Calculated properties

compound, symmetry, system, method, remark, result
near-interface Cu_Si in the SiO2/Si(001) system, -, 3.6 Å on the silicon side of interface no. 1, DFT (r2SCAN), one site in one model, transition level above valence band of Si (0/-1) 0.14 eV
gas-phase formation of MoO2ClF and BCl2F from MoO2F2 and BCl3 via ligand exchange, -, -, transition-state theory with Eckart tunneling on r2SCAN-D4//ωB97X-D3(BJ), not checked against measurements, "log10 of the rate constant in cm³ molecule⁻¹ s⁻¹ (100 °C, high-pressure limit) -16.5; log10 of the rate constant in cm³ molecule⁻¹ s⁻¹ (200 °C, high-pressure limit) -16.1; log10 of the rate constant in cm³ molecule⁻¹ s⁻¹ (300 °C, high-pressure limit) -15.8; log10 of the rate constant in cm³ molecule⁻¹ s⁻¹ (400 °C, high-pressure limit) -15.5"
clean Pd(111), -, "surface Pd atom (bonded to 9 Pd, and to Cl of the adsorbate; 0.1 Å above the adsorbate-free surface's top heavy atom; one of 3 alike) beside intact adsorbed HfCl4, areal coverage of 0.95 per square nanometer", PBEsol ΔSCF on r2SCAN+rVV10 geometries, "its lab check passed, but had no case like this", "core-level Pd 3d5/2 binding energy (from the Fermi level, calibrated to one measured line) 335.12 eV; core-level Pd 3d5/2 binding-energy shift (relative to the substrate's own line) 0.03 eV"
"OH/H-terminated Ge(100)-(2×1) (one of each per dimer, all OH on the same side of the dimer row)", -, "band of the antisymmetric N-C stretch of CH3 bonded to N (3 modes per cell) at the reacting site after the step O-H* + Hf(NMe2)4 → O-Hf(NMe2)3* + HNMe2, computational cell 1.3 nm² in area", DFT-PBEsol, not checked against measurements; another conformer than in r2SCAN+rVV10; the product may have lower forms, "infrared intensity (per cell, field normal to the surface) 41 km/mol"
"thermal atomic layer deposition of Rh on Rh(111) using Rh(CH2CHCH2)3, NH3 and H2, pulsed in that order", -, "doses: 10 Pa for 2 s then 100 Pa for 10 s then 100 Pa for 10 s, with 5 s purges", a mean-field microkinetic model on rev-vdW-DF2 (worse than guessing on published processes), "this model missed its lab check; the precursor already loosens a ligand as it lands; the model has no sink for the precursor's carbon, so any that stays limits growth; self-limited growth", net Rh growth per cycle (300 °C) 1.0 atoms/nm²; net Rh growth per cycle (400 °C) 0.72 atoms/nm²
clean Ag(111), -, "ordered monolayer of the carboxylic acid C13H23F3O2 (R-COOH → RCOO* + ½ H2, R = 12,12,12-trifluorododecyl), molecules packed at 3.47 per nm², 1 to a cell", rev-vdW-DF2, not checked against measurements, "reaction energy per molecule (from the uncoated surface and the gas, negative if favourable) -1.21 eV; reaction energy per area (from the uncoated surface and the gas, negative if favourable) -4.2 eV/nm²; work function of the uncoated surface 4.81 eV"
"NH2/H-terminated Si(100)-(2×1) (one of each per dimer, all NH2 on the same side of the dimer row)", -, "Al atom (bonded to O and 2 C, and to N of the surface) of intact adsorbed AlMe2(OiPr), areal coverage of 0.85 per square nanometer", r2SCAN+rVV10, -, bond length Al-O 1.76 Å; bond length Al-C 1.97 Å; bond length Al-N (to the surface) 2.02 Å; height above the adsorbate-free surface's top heavy atom 1.7 Å
m-zirconium oxide, -, "point defect Mn_Zr, overall spin moment 4 μB when the defect charge is +1, 3 μB when it is 0", hybrid DFT (HSE06), the spin is unsure; the host itself traps this carrier about as well, transition level above valence band (+1/0) 0.66 eV; transition level below conduction band (+1/0) 4.63 eV
indium(III) phosphide, "F-43m, No. 216", "ordered alloy with Cd substituting for 1 of 8 In atoms, F-43m In7CdP8 cell, zero net charge, (111)[11-2] shear deformation with all other strains free to relax", DFT (r2SCAN), on a k-mesh that may miss the band edges, "calculated band gap (from the highest filled to the lowest empty level, so zero if the guest adds carriers, at 38.5% shear strain) 0.00 eV; calculated band gap (from the highest filled to the lowest empty level, so zero if the guest adds carriers, at 42% shear strain) 0.00 eV; calculated band gap (from the highest filled to the lowest empty level, so zero if the guest adds carriers, at 45.5% shear strain) 0.00 eV"
gas-phase dissociative electron attachment e⁻ + CoCp(CO)(CNMe) → CoCp(CO) + CNMe⁻ (as loosely held pieces), -, CNMe: methyl isocyanide, ωB97M-V//ωB97X-D3(BJ), not checked against measurements; the double hybrid and the other functionals disagree, thermochemical threshold energy at 0 K 1.38 eV
gaseous SiH2, -, name: silylene, binary-encounter-Bethe (BEB) theory on G0W0 levels//ωB97X-D3(BJ), not checked against measurements, "electron-impact ionization rate coefficient (Maxwellian electrons, kT = 2 eV) 2.9e-16 m³/s; electron-impact ionization rate coefficient (Maxwellian electrons, kT = 3 eV) 2e-15 m³/s; electron-impact ionization rate coefficient (Maxwellian electrons, kT = 5 eV) 1.1e-14 m³/s; electron-impact ionization rate coefficient (Maxwellian electrons, kT = 10 eV) 4.6e-14 m³/s"
tellurobismuthite (bismuth(III) telluride), -, point defect Si_i, r2SCAN+rVV10 with HSE06 band edges, "a lower state may be missing; spin-orbit coupling matters here, and is left out; this method missed its lab check", transition level above valence band (+4/+2) 0.32 eV; transition level below conduction band (+4/+2) 0.53 eV
rhodium adatom on hafnium (0001), -, -, DFT-PBEsol, the same calculation in r2SCAN+rVV10 missed its lab check on metal adatoms, adsorption energy from the free atom (negative if bound) -7.661 eV
"F/NH-terminated a-Si3N4 (4.3 F/nm², 4.3 NH/nm²)", -, "etch step (*N)2SiF2 + H(g) → (*N)SiHF2 + *N• (H• breaking the Si-N back bond, from the Si side; once the site has reacted with 1 HF), initial bond lengths of one Si at the site: Si–F 1.58, 1.58 Å and Si–N 1.72, 1.74 Å, 1.74 Å bond cleaved, 1.16 nm² cell", r2SCAN+rVV10, "not checked against measurements; its edge-sharing tetrahedra may be unusually reactive; one patch of a glass that a learned potential made; one site of one small amorphous model; the surface is metastable, as it has a lower form", reaction energy (from the separated reactants to the product) 0.00 eV
gas-phase reaction InCl2(Me-amd) → InCl2 + Me-amd, -, "Me-amd: N,N'-dimethylacetamidinato", a collision-limit estimate on PBE0-D3(BJ), not checked against measurements, log10 of an upper bound on the high-pressure rate constant in s⁻¹ (200 °C) -15.8; log10 of an upper bound on the high-pressure rate constant in s⁻¹ (300 °C) -9.5; log10 of an upper bound on the high-pressure rate constant in s⁻¹ (400 °C) -5.1
Ge4Se3S, "P-1, No. 2", "point defect W_i, alloy with ordered site occupancies", r2SCAN+rVV10 with HSE06 band edges, a lower state may be missing; a charge may not be stable; a further charge may be stable, highest stable charge 4 e; lowest stable charge -4 e